First-principles data

LiNaHSiB₃O₈ in No. 14 was studied in rVV10, where its unit-cell parameter a equals 6.769 Å, its unit-cell edge length b equals 13.873 Å, its lattice constant c equals 7.695 Å and its ∠(a, c) equals 124.07 °.